Computed values

orthorhombic nickel monosilicide (space group Pnma), vacancy-mediated molybdenum diffusion on the nickel sublattice, path: the lowest for long-range travel along one line by GGA-PBEsol (remark: not checked against measurements) -> migration energy ΔE<sub>m</sub> 2.47 eV
one Mo adatom on Mo(110) with substitutional Au at x = 0.25 in the first atomic layer by transition-state theory on PBEsol with r2SCAN+rVV10's prefactor (remark: not checked against measurements; the adatom is metastable, as it's lower once it enters or rearranges the surface; the added element's arrangement is assumed) -> jump rate per path along the easiest diffusion direction at 25 °C 2.7e-12 s⁻¹, jump rate per path along the easiest diffusion direction at 100 °C 1.8e-07 s⁻¹, jump rate per path along the easiest diffusion direction at 250 °C 0.057 s⁻¹, jump rate per path along the easiest diffusion direction at 400 °C 63 s⁻¹
product complex of the gas-phase protolysis Mo(N(CH3)2)4 + CH3OH → Mo(N(CH3)2)3(CH3O) + HN(CH3)2, 2S+1 = 1 by ωB97X-D3(BJ) -> H-N internuclear distance for the bond formed in going from reactants to products 1.01 Å, hydrogen-nitrogen bond order from Mayer analysis for the bond that the reaction forms 0.93
H_i point defect near the interface of a-HfO<sub>2</sub> on a-In<sub>2</sub>O<sub>3</sub>, on the a-In<sub>2</sub>O<sub>3</sub> side, 6.8 Å from interface 2, bonds: 1 O at charge +1, 2 In at charge -1 by TASK (remark: one site in one model; one charge is only metastable; not converged with the cell's size; the same calculation in HSE06 missed its lab check) -> thermodynamic transition level ε(+1/0) relative to the valence band maximum of amorphous In<sub>2</sub>O<sub>3</sub> 5.72 eV
a-HfO<sub>2</sub> slab with 6.7 surface OH per nm², HfCl4 adsorbed on a full inhibitor layer of iodoethane (bound by EtI → C2H5* + I*; 1.7 per nm²), less one molecule per cell,, 1.19 nm² of surface per supercell by transition-state theory on optB88-vdW//r2SCAN+rVV10 (remark: not checked against measurements; one patch of a glass that a learned potential made; with estimated vibrations) -> Arrhenius activation energy for molecular desorption (250 °C) 2.33 eV, log10(k<sub>des</sub>/s⁻¹) for molecular desorption at 150 °C -9.7, log10(k<sub>des</sub>/s⁻¹) for molecular desorption at 250 °C -4.3, log10(k<sub>des</sub>/s⁻¹) for molecular desorption at 350 °C -0.7
amorphous Si3N4 with 4.3 NH2 and 4.3 NH per nm², carrying the product of Mo(CO)6 → Mo(CO)5* + CO, reaction Mo(CO)5* + H2 → Mo(CO)5(H2) (which leaves the surface), surface cell area 1.16 nm², p = 10 Pa by transition-state theory on r2SCAN+rVV10 (remark: not checked against measurements; its edge-sharing tetrahedra may be unusually reactive; one patch of a glass that a learned potential made; the slab has a lower form) -> lg(k<sub>des</sub>/s⁻¹) for gaseous product desorption, T = 250 °C 12.9, log10 of the reactive sticking coefficient at 250 °C -10.6
alpha-aluminum(III) oxide (space group R-3c), fluorine-magnesium pair (F<sub>O</sub>–Mg<sub>Al</sub>), ground-state configuration in each charge state by DD-r2SCAN (remark: not checked against measurements) -> trace of the relaxation volume tensor for q = +1, E<sub>F</sub> at the VBM 5.9 Å3, ΔV<sub>rel</sub> (q = +1, E<sub>F</sub> = E<sub>C</sub>) 14.0 Å3
wurtzite Al<sub>0.75</sub>Sc<sub>0.25</sub>N with 8.33% Mg and 8.33% Si on the cation sublattice, zero stress, one Al<sub>28</sub>Sc<sub>12</sub>Si<sub>4</sub>Mg<sub>4</sub>N<sub>48</sub> special quasirandom structure (SQS) by r2SCAN+rVV10 (remark: this method missed its lab check) -> electromechanical coupling coefficient k_t² 16.2 %